First-principles data

Ru4GeSi3 in R3, #146, under biaxial strain of -3% in the (0001) plane by vdW-DF2 (remark: doubtful: the gap is so narrow that the bands may be crossed or inverted) => computed energy band gap 0.06 eV